Computed values

We ran LDA on a free-standing 2D crystal of SnPtSe4 (space group P2/m, monoclinic) (2-layer) and found that its computed band gap is 0.6 eV.